Sr$_{2}$LaPaAs$_{4}$ [No. 10] | r2SCAN+rVV10 | formation energy per atom: -1.51 eV per atom